{"compound": "tetragonal FeNi7 intermetallic", "space_group": "P4/mmm", "system": "V_Ni^0 (site 2 of 3), supercell of 32 atoms", "method": "r2SCAN", "avg. 1NN radial relaxation around the defect (+ outward, − inward) [Å]": -0.023, "maximum host-atom displacement [Å]": 0.071}
{"compound": "orthorhombic Ga6P4SbAs", "space_group": "C222", "system": "As_Ga^0 (next to 4 P), supercell of 48 atoms", "method": "HSE06", "avg. 1NN radial relaxation around the defect (+ outward, − inward) [Å]": 0.137, "maximum host-atom displacement [Å]": 0.154}
{"compound": "cubic ScRhPtZn intermetallic", "space_group": "F-43m", "system": "Rh_Pt^0, supercell of 32 atoms", "method": "r2SCAN", "avg. 1NN radial relaxation around the defect (+ outward, − inward) [Å]": -0.029, "maximum host-atom displacement [Å]": 0.035}
{"compound": "tetragonal BaYIn2 intermetallic", "space_group": "P4/mmm", "system": "V_In^0, supercell of 32 atoms", "method": "r2SCAN", "avg. 1NN radial relaxation around the defect (+ outward, − inward) [Å]": -0.029, "maximum host-atom displacement [Å]": 0.101}
{"compound": "hexagonal Ta4B3Sn", "space_group": "P63/mmc", "system": "V_B^0 (site 2 of 2), supercell of 48 atoms", "method": "r2SCAN", "avg. 1NN radial relaxation around the defect (+ outward, − inward) [Å]": 0.000, "maximum host-atom displacement [Å]": 0.075}
{"compound": "tetragonal ordered Ba0.5Ca0.5TaO3", "space_group": "P4/mmm", "system": "V_O^0 (6-fold site), supercell of 30 atoms", "method": "r2SCAN", "avg. 1NN radial relaxation around the defect (+ outward, − inward) [Å]": -0.023, "maximum host-atom displacement [Å]": 0.112}
{"compound": "orthorhombic rubidium zinc germanide Rb2ZnGe", "space_group": "Cmcm", "system": "V_Ge^0, supercell of 32 atoms", "method": "r2SCAN", "avg. 1NN radial relaxation around the defect (+ outward, − inward) [Å]": -0.132, "maximum host-atom displacement [Å]": 0.414}
{"compound": "triclinic In3Al4As4Sb3", "space_group": "P1", "system": "V_As^0 (site 3 of 4), supercell of 42 atoms", "method": "r2SCAN", "avg. 1NN radial relaxation around the defect (+ outward, − inward) [Å]": -0.361, "maximum host-atom displacement [Å]": 0.411}
{"compound": "cubic ordered ZnSe0.25Te0.75", "space_group": "P-43m", "system": "Te_Se^0, supercell of 32 atoms", "method": "r2SCAN", "avg. 1NN radial relaxation around the defect (+ outward, − inward) [Å]": 0.140, "maximum host-atom displacement [Å]": 0.140}
{"compound": "trigonal titanium niobium gallium carbide TiNbGaC", "space_group": "P-3m1", "system": "V_Ga^0, supercell of 32 atoms", "method": "r2SCAN", "avg. 1NN radial relaxation around the defect (+ outward, − inward) [Å]": -0.006, "maximum host-atom displacement [Å]": 0.095}
{"compound": "Ta3NbW4", "space_group": "Pmmm", "system": "neutral Ta vacancy (site 1 of 2), 32-atom cell", "method": "r2SCAN", "avg. 1NN radial relaxation around the defect (+ outward, − inward) [Å]": -0.069, "maximum host-atom displacement [Å]": 0.072}
{"compound": "trigonal U2N2Te", "space_group": "P-3m1", "system": "V_N^0, supercell of 30 atoms", "method": "PBEsol", "avg. 1NN radial relaxation around the defect (+ outward, − inward) [Å]": 0.072, "maximum host-atom displacement [Å]": 0.081}